Computed values

- Hg8S2Se3Te3 [Pm]: PET-MAD-S 1.6 (machine-learned potential) formation energy -0.21 eV per atom